First-principles data

Formula  System  Theory  Remark  Result
amorphous mixed oxide of indium, gallium and zinc in the atomic proportions 1:1:4  Zn atom (bonded to 4 O at 1.93 to 2.07 Å), melt-quench model no. 4, without defects  LAK on r2SCAN geometries  such values missed their lab check; a learned potential made the glass  ⁶⁷Zn quadrupolar coupling constant C_Q 23.0 MHz
non-crystalline InGaZnO₄ formed by cooling at 3 kelvin per picosecond  Zn atom (bonded to 4 O; 3.24 Å from the defect) at interstitial H (charge +1; as a hydroxyl; nearest metals Ga at 2.3 Å, Zn at 2.4 Å, Zn at 2.5 Å, Ga at 2.6 Å and Zn at 3.2 Å)  HSE06 on r2SCAN geometries  such values missed their lab check; a learned potential made the glass  ⁶⁷Zn quadrupolar coupling constant C_Q 15.5 MHz
amorphous mixed oxide of indium, gallium and zinc in the atomic proportions 4:2:3  Zn atom (bonded to 4 O; 2.67 Å from the defect) at an O vacancy holding one H (charge +1; as H on metal; the missing O was bonded to 2 In and 1 Ga; nearest metals Ga at 1.7 Å, In at 2.2 Å, In at 2.3 Å, Zn at 2.7 Å and Zn at 3.5 Å)  LAK on r2SCAN geometries  such values missed their lab check; a learned potential made the glass  ⁶⁷Zn quadrupolar coupling constant C_Q 19.8 MHz
non-crystalline In-Zn oxide of metal composition In:Zn = 1:3  Zn atom (bonded to 5 O; 1.84 Å from the defect) at an O vacancy (charge 0; the missing O was bonded to 1 In and 3 Zn; nearest metals In at 1.7 Å, Zn at 1.8 Å, Zn at 1.9 Å, Zn at 2.3 Å and Zn at 3.4 Å)  LAK on r2SCAN geometries  such values missed their lab check; a learned potential made the glass  ⁶⁷Zn quadrupolar coupling constant C_Q 10.3 MHz
non-crystalline In-Zn oxide of metal composition In:Zn = 1:5  Zn atom (bonded to 5 O; 2.81 Å from the defect) (the lower in coupling of 2 such) at interstitial H (charge +1; as a hydroxyl; nearest metals Zn at 2.4 Å, In at 2.8 Å, Zn at 2.8 Å, Zn at 2.8 Å and In at 2.9 Å)  LAK on r2SCAN geometries  such values missed their lab check; a learned potential made the glass; includes a lasting rearrangement of the glass  ⁶⁷Zn quadrupolar coupling constant C_Q 7.6 MHz
amorphous mixed oxide of indium, gallium and zinc in the atomic proportions 1:3:2  Zn atom (bonded to 5 O; to 4 O without the defect; 3.46 Å from the defect) at an O vacancy (charge +2; the missing O was bonded to 3 Ga; nearest metals Ga at 1.7 Å, Ga at 1.9 Å, Zn at 3.1 Å, Zn at 3.3 Å and Ga at 3.4 Å)  r²SCAN  such values missed their lab check; a learned potential made the glass; includes a lasting rearrangement of the glass  ⁶⁷Zn quadrupolar coupling constant C_Q -19.0 MHz; quadrupolar asymmetry 0.55
amorphous mixed oxide of indium, gallium and zinc in the atomic proportions 2:1:3  Zn atom (bonded to 4 O; 3.49 Å from the defect) at interstitial H (charge -1; as a hydroxyl; nearest metals Zn at 2.5 Å, Zn at 2.6 Å, In at 2.7 Å, In at 2.9 Å and Zn at 2.9 Å)  HSE06 on r2SCAN geometries  such values missed their lab check; a learned potential made the glass; it may ionize in a larger cell; metals trap two of the electrons, and in HSE06 such forms are almost never as stable as charge +1  ⁶⁷Zn quadrupolar coupling constant C_Q 23.0 MHz
non-crystalline In-Zn oxide of metal composition In:Zn = 1:1  Zn atom (bonded to 4 O; 3.08 Å from the defect) at an O vacancy holding two H (charge +2; as one H on metal and a hydroxyl; the missing O was bonded to 2 In and 1 Zn; nearest metals Zn at 1.9 Å, In at 2.0 Å, In at 2.3 Å, In at 3.2 Å and In at 3.4 Å)  LAK on r2SCAN geometries  such values missed their lab check; a learned potential made the glass  ⁶⁷Zn quadrupolar coupling constant C_Q -21.8 MHz
amorphous mixed oxide of indium, gallium and zinc in the atomic proportions 1:1:2  Zn atom (bonded to 3 O and 2 H; to 4 O without the defect; 1.91 Å from the defect) at an O vacancy holding two H (charge 0; as two H on metals; the missing O was bonded to 1 In, 1 Ga and 2 Zn; nearest metals In at 1.9 Å, Zn at 2.4 Å, Zn at 2.4 Å, Ga at 2.7 Å and Zn at 3.4 Å)  LAK on r2SCAN geometries  such values missed their lab check; a learned potential made the glass; includes a lasting rearrangement of the glass  ⁶⁷Zn quadrupolar coupling constant C_Q -28.5 MHz
non-crystalline Ga-Zn oxide of metal composition Ga:Zn = 1:2  Zn atom (bonded to 4 O; 3.72 Å from the defect) at an O vacancy (charge 0; the missing O was bonded to 4 Zn; nearest metals Zn at 1.5 Å, Zn at 1.5 Å, Zn at 1.8 Å, Ga at 2.9 Å and Zn at 3.0 Å)  r²SCAN  such values missed their lab check; a learned potential made the glass  ⁶⁷Zn quadrupolar coupling constant C_Q -8.7 MHz; quadrupolar asymmetry 0.84
amorphous mixed oxide of indium, gallium and zinc in the atomic proportions 5:1:6  Zn atom (bonded to 4 O; 3.83 Å from the defect) at an O vacancy (charge +2; the missing O was bonded to 2 In and 2 Zn; nearest metals Zn at 2.0 Å, Zn at 2.4 Å, In at 2.4 Å, In at 2.7 Å and Zn at 3.0 Å)  HSE06 on r2SCAN geometries  such values missed their lab check; a learned potential made the glass  ⁶⁷Zn quadrupolar coupling constant C_Q -17.1 MHz
amorphous Ga-Zn oxide (Ga:Zn = 1:5)  Zn atom (bonded to 4 O; 3.19 Å from the defect) at an O vacancy (charge +2; the missing O was bonded to 1 Ga and 3 Zn; nearest metals Zn at 2.3 Å, Zn at 2.4 Å, Ga at 2.7 Å, Zn at 2.7 Å and Zn at 3.2 Å)  LAK on r2SCAN geometries  such values missed their lab check; a learned potential made the glass  ⁶⁷Zn quadrupolar coupling constant C_Q -11.4 MHz